First-principles data

* GaN [P63mc, hexagonal], P replacing N at an edge-type threading dislocation with an a-type Burgers vector, Burgers vector 1/3⟨11-20⟩, line along [0001], glide plane (1-100), core structure: 8 ring, one defect per 10.4 Å of line: r2SCAN meta-GGA (remark: this method missed its lab check in Si; the clean core has a lower form, which was corrected for; the core shifts or is rebuilt, so it depends on the defects' spacing) segregation energy to the dislocation with EF at VBM + 0.5 eV, sign chosen so that positive means attraction 3.79 eV, segregation energy to the dislocation with EF at VBM + 2.03 eV, sign chosen so that positive means attraction 3.24 eV
* amorphous HfO2 on amorphous Al2O3, O vacancy (charge 0; 5.1 Å into the amorphous HfO2 from the interface; nearest its centre are Hf at 2.2 Å, Hf at 2.2 Å and Hf at 2.3 Å) in a stack: PBEsol on HSE06 geometries (remark: atoms' shifts narrowly missed their lab check; one small model of the interface) initial-state ΔBE(O 1s) due to the defect (single atom, higher ΔBE of 2 site types 2.7 Å from defect center) 0.13 eV, initial-state contribution to the defect-induced O 1s binding-energy shift ΔEB, averaged over 2 atoms at a distance of 2.8 Å from the defect center 0.04 eV, initial-state O 1s BE with the defect minus that without it, for one atom 2.9 Å from the defect center 0.06 eV, initial-state contribution to the defect-induced O 1s binding-energy shift ΔEB, averaged over 2 atoms at a distance of 3.1 Å from the defect center 0.01 eV, initial-state O 1s BE with the defect minus that without it, for one atom 3.3 Å from the defect center 0.00 eV, initial-state O 1s BE with the defect minus that without it, for one atom 3.6 Å from the defect center 0.00 eV
* α-cristobalite SiO2(101) with 4.9 Q³ silanols/nm², N atom (in CH6AlN2; bonded to H, N and Al; accepting an H bond from O) of the adsorbed product of the step O-AlMe2* + N2H4 → O-AlMe(NHNH2)* + CH4 (earlier: AlMe3 monomer binds at O-H and loses Me as CH4), adsorbed at an areal density of 0.61/nm²: HSE06 ΔSCF on r²SCAN+rVV10 geometries (remark: not checked against measurements; the product may have lower forms) N 1s binding energy shift relative to N bonded to 2 H and N in gas-phase N2H4 -0.88 eV
* AlSb (F-43m) with Ge on 6.25% of the Al sites (1.1×10²¹ cm⁻³), periodic array of neutral dopants, at the undoped r2SCAN+rVV10 lattice, no spin-orbit coupling: TASK on r²SCAN geometries (remark: not checked against measurements) calculated doping-induced band gap change between the host-like band edges 0.038 eV
* a-InGaO (In:Ga = 1:2), In atom (bonded to 6 O; 3.19 Å from the defect) at an O vacancy holding two H (charge +2; as one H on metal and a hydroxyl; the missing O was bonded to 1 In and 2 Ga; nearest metals Ga at 1.9 Å, In at 2.2 Å, Ga at 2.5 Å, Ga at 2.8 Å and Ga at 3.6 Å): r2SCAN meta-GGA (remark: not checked against measurements; a learned potential made the glass; without the cell's charged background, about 0.2 eV higher per unit of positive charge; with the core hole its sign may differ) In 1s binding energy shift in the initial-state approximation, relative to the In mean in the pristine film -0.01 eV, initial-state In 1s core-level binding energy shift relative to the same atom in the defect-free structure 0.01 eV
* clean wurtzite ZnO(10-10), ordered monolayer of the thiol C11H24S (R-SH → RS* + H*, R = undecyl, H* on a surface anion): BEEF-vdW on rev-vdW-DF2 geometries (remark: not checked against measurements; a small difference, which magnifies errors) differential reaction energy per molecule from 2.98 to 3.98 molecules/nm² (negative = favorable) -2.0 eV, differential reaction energy per molecule from 3.98 to 4.47 molecules/nm² (negative = favorable) -1.6 eV
* bare Ru(0001), band of the C-H stretch of CH bonded to two C and Ru (4 modes per cell) at the reacting site after the step C5H5* → C5H4* + H* (earlier: Cp is adsorbed alone), 1.0 nm² cell: DFT (PBEsol) (remark: the product may have lower forms) mean length of the bonds involved in the stretch 1.095 angstrom
* MgZnO2 (Pmc21) with Hf on 3.12% of the Mg sites (6.6×10²⁰ cm⁻³), ordered alloy, periodic array of neutral dopants, at the undoped r2SCAN lattice, no spin-orbit coupling: TASK on r²SCAN geometries (remark: the same calculation in HSE06 missed its lab check) calculated doping-induced band gap change between the host-like band edges -0.157 eV
* SnS-type Si2STe monolayer, SiS side up and SiTe side down, paraelectric phase, on the ferroelectric lattice: DFT-LDA (remark: not checked against measurements; the gap closes away from the polar form, so it's sensitive to the k-mesh; the gap closes, so it's sensitive to the k-mesh) relative energy (polar phase set to zero) 194.72 meV per 4-atom cell
* a-InGaO (In:Ga = 3:1), O atom (bonded to 2 In and 1 Ga; 3.64 Å from the defect) at an O vacancy holding two H (charge 0; as two H on metals; the missing O was bonded to 2 In and 2 Ga; nearest metals Ga at 1.8 Å, In at 2.3 Å, Ga at 2.5 Å, In at 2.6 Å and Ga at 3.5 Å): HSE06 on r²SCAN geometries (remark: such values missed their lab check; a learned potential made the glass) ¹⁷O quadrupolar coupling constant C_Q 5.59 MHz
* HfB2 [P6/mmm, hexagonal], Al(B) defect: r2SCAN meta-GGA (remark: not checked against measurements; may not be converged with the cell's size) Al impurity formation energy, referenced to bulk Al and bulk B 3.88 eV
* gas-phase abstraction ScCp2Cl + GeH3 → ScCp2 + GeH3Cl: ωB97X-D3(BJ) ΔSr(T = 298 K, P = 1 bar) 4.4 J/(mol K), zero-point energy correction to the reaction enthalpy 0.4 kJ/mol
* Ni2Al3 [P-3m1, trigonal], Cl bound to the Ni vacancy, Cl coordinated by 4 Al, vacancy formation energy included, Cl referenced to Cl2 gas and removed Ni to elemental Ni: PBEsol on rescaled r²SCAN geometries (remark: not checked against measurements) solution energy E_sol excluding zero-point energy 2.41 eV, ZPE-corrected solution energy (ZPE from r2SCAN) 2.44 eV
* amorphous HfO2 with 6.7 OH groups/nm², Cl atom (bonded to Nb, and to Hf of the surface) of intact adsorbed NbCl5, adsorbed at an areal density of 0.84/nm²: PBEsol ΔSCF on r²SCAN+rVV10 geometries (remark: not checked against measurements; one small patch, and a learned potential made the glass; a bond of the surface opens) Cl 2p3/2 BE shift from the 5-atom average of Cl bonded to Nb in gas-phase NbCl5 -2.67 eV
* MoC [P-6m2, hexagonal], Ti(i) migration: r2SCAN meta-GGA net atomic charge of Ti from Bader analysis, lowest-energy state 1.53 e, magnetic moment of the titanium atom in the minimum-energy configuration 0 μB, ground-state relaxation volume 17.6 Å³, shortest Ti-C distance in the lowest-energy state 2.04 angstrom, shortest Ti-Mo distance in the lowest-energy state 2.31 angstrom
* aqueous Si-O scission with F⁻ as the etching species (Si(OH)F2-OSiH3 cluster for SiO2), explicit solvation by 4 further H2O, 1 mol dm⁻³ etchant, associative mechanism as an alternative to the lowest route found: ωB97M-V/C-PCM//B3LYP-D4 (remark: this method missed its lab check; the vibrations don't confirm a saddle) effective activation Gibbs energy at 25 °C (maximum rise above the lowest preceding minimum, reactants included) 61.8 kJ/mol
* wurtzite AlN with Mg on 8.33% of the cation sites and Si on 8.33% of the cation sites, (0001) film at +3% biaxial strain, one quasi-random Al40Mg4Si4N48 cell, uniform polarization reversal through the layered hexagonal structure: HSE06 on r²SCAN+rVV10 geometries (remark: not checked against measurements) transition-state energy for polarization switching, relative to the initial polar state 208.3 meV per formula unit
* HF2⁻-mediated W–O bond breaking with NH4⁺ participation in the WO3 model compound WO2(OH)-OWO2OH in water, 3 additional explicit water molecules, 1 M preassociated etchant, incoming ligand binds to the metal first: LC-ωPBE-D3(BJ)/SMD//B3LYP-D4 (remark: this method missed its lab check; includes the metal's uptake of water; the metal may hold too few waters; forms with a further bridge, which can be much lower, were left out) relative free energy ΔG of IM1 at 25 °C (bond still intact, new ligand other than water at the metal centre, separated reactants taken as zero) -76.1 kJ/mol, G_rel of the second TS (H transfer and W–F bond formation, 25 °C, zero at the isolated reactants) -51.4 kJ/mol, second-intermediate free energy referenced to the free reactants (bond not yet broken, entering group other than water bonded to the metal, 25 °C) -105.7 kJ/mol, relative Gibbs energy of the post-reaction complex (25 °C, separated reactants as zero) -72.7 kJ/mol
* reaction Si2H6* + Cl* → SiH3SiH2* + HCl* on Si-terminated MnP-type RhSi(011) (axes b < a < c) precovered with 8.8 Cl per nm², 1.58 nm² surface supercell: optB88-vdW//rev-vdW-DF2 (remark: not checked against measurements; an adsorbed state may be short-lived) energy of reaction with all species adsorbed separately -0.14 eV
* gaseous Ti(O)H2, name: dihydridooxotitanium: PBE0-D3(BJ)//ωB97X-D3(BJ) adiabatic electron affinity 1.74 eV
* W atom inserted into amorphous Ga2O3, total charge +5, EF halfway between the band edges, sample mean over cells with the metal at each cell's lowest-energy site: r2SCAN meta-GGA (remark: not checked against measurements; a learned potential made the glass; charge or spin leaves the guest in some cells) solution energy with respect to elemental bulk W -2.48 eV, solution energy relative to a free W atom -10.41 eV
* TiB2 [P6/mmm, hexagonal], Cd in solid solution, element-rich limits at μi = μi(pure element) or where a vacancy formation energy reaches zero, other compounds neglected: r2SCAN meta-GGA (remark: not checked against measurements; may not be converged with the cell's size; this route is in doubt) Ti-rich equilibrium activation enthalpy of interstitial diffusion, with its most stable site as the zero of energy 9.12 eV, B-rich equilibrium activation enthalpy of interstitial diffusion, with its most stable site as the zero of energy 12.28 eV
* AlMe2(OiPr) adsorbed on fluorinated bixbyite Y2O3(111), with 3.1 bridging F per nm², adsorbed without dissociation, 0.52/nm²: r²SCAN+rVV10 E_def(surface) 0.41 eV, molecular deformation energy on adsorption 0.92 eV, ΔE_int of the deformed adsorbate and slab -4.73 eV, nonlocal dispersion contribution to the adsorption energy -0.57 eV
* Ir atom inserted into amorphous AlN, mean over the most stable site of each cell: r2SCAN meta-GGA (remark: not checked against measurements; a learned potential made the glass) (+1/0) charge transition level above the VBM 0.81 eV, (0/-1) charge transition level above the VBM 1.43 eV
* HfSiO4 [I41/amd], N migration by the vacancy mechanism, path: the lowest for long-range travel along one line, on O's site, paired with a vacancy of O, charge -1: HSE06 hybrid DFT (remark: a rival form or path lies close; not checked against measurements) migration volume ΔVm = ∂Em/∂P 4.9 Å³, ∂Em/∂ε_biax in the (001) plane, tensile strain positive -92 meV/%, (∂Em/∂ε)_min over orientations, uniaxial stress along [100], tension positive -59 meV/%, upper limit over orientations of the slope of hopping barrier versus tensile strain, uniaxial loading along [100] -28 meV/%
* 3C-SiC, Zn(Si) defect, 3C polytype, charge 0, spin 1, about C3v symmetry, nucleus: C with 4 Si at 1.89 to 1.90 Å, 2.96 Å from the atom with the most spin, mean of 6 alike: HSE06 hybrid DFT smallest-magnitude principal value of the ¹³C hyperfine tensor 3.02 MHz, A(¹³C) principal value (second largest in magnitude) 3.10 MHz, largest-magnitude principal value of the ¹³C hyperfine tensor 10.9 MHz, core-polarization contribution to the ¹³C isotropic hyperfine coupling constant -2.79 MHz
* amorphous SiOCN with 11% H (modelled as Si40O40N18C10H14), reaction Si-O + H2S → Si-SH + H-O of one molecule with one Si-O bond, at one 1.61 Å bond picked as typical, with the attacked Si bonded to 2 O, 1 N and 1 C, and the leaving O to 2 Si at an angle of 152° to the bond: r²SCAN+rVV10 (remark: the glass is a bond-switching model) calculated gamma-point energy gap of the simulation cell before exposure to the molecule 4.34 eV, calculated HOMO–LUMO gap of the reactant-complex cell at Γ 4.11 eV
* Os2Al3 [I4/mmm, tetragonal], freestanding 3.09-nm-thick (101)-oriented thin film, atomic layers: 51, termination: Al on both faces, as-cut spacing to next Al layer: 0.59 Å: PBEsol on rescaled r²SCAN geometries (remark: functionals differ widely on its moments) electronic density of states at the Fermi energy, N(EF) 0.362 states/(eV atom)
* bare Ir(111) surface, ordered monolayer of the alcohol C8H18O (R-OH → RO* + ½ H2, R = octyl), packing density 4.49 molecules/nm², 2 per supercell: r²SCAN+rVV10 on rev-vdW-DF2 geometries (remark: not checked against measurements; a thicker slab probably binds a little more strongly) average reaction energy per adsorbate (uncoated surface and gas as reference, negative = favourable) -0.63 eV
* intermediate of the gas-phase ligand exchange Hf(CH3O)4 + SiH3N(CH3)2 → Hf(N(CH3)2)(CH3O)3 + SiH3OCH3, singlet state, old and new bonds both present: ωB97X-D3(BJ) molar entropy at 298 K and 1 bar referenced to the isolated reactants -189.2 J/(mol K), Hirshfeld fragment charge (first reactant) -0.02 e
* interstitial-type O defect near the boundary of non-crystalline HfO2 on non-crystalline InGaZn4O7, d = 1.0 Å from interface 2 into a-InGaZn4O7, bonding: 2 O (q = +2), 2 Hf + 1 Zn (q = -2): TASK (remark: one site in one model; the glass itself may hold the carrier; the defect moves or rebonds away from this site; the same calculation in HSE06 missed its lab check) thermodynamic charge-state transition energy (+2/0) measured from the valence band top of amorphous InGaZn4O7 0.07 eV
* ordered In0.75Al0.25As [P-43m, cubic], Pd(i) defect, ordered alloy, elemental reference states for all atomic chemical potentials: HSE06 hybrid DFT (remark: a lower state may be missing; a hybrid suits this metal reservoir poorly; not checked against measurements) formation energy (EF = Eg/2) 0.44 eV, energetically most favorable charge state, Fermi level halfway between VBM and CBM 0.00 e, E_form at the VBM (q = +1) 0.28 eV, E_form at the VBM (q = 0) 0.44 eV